[r²SCAN] PtCoSe4, nanosheet: average DOS within approximately ±0.4 eV of the Fermi level = 0.736 states/eV per atom
[r²SCAN+D3(BJ)] D019 WIr3 in P63/mmc: average DOS within approximately ±0.4 eV of the Fermi level = 0.528 states/eV per atom
[vdW-DF3-opt1] orthorhombic Al4Pt2TaTi in Pmm2, orthorhombic: average DOS within approximately ±0.4 eV of the Fermi level = 0.690 states/eV per atom
[WC] tetragonal InPtRh2 in I4/mmm, tetragonal: average DOS within approximately ±0.4 eV of the Fermi level = 1.103 states/eV per atom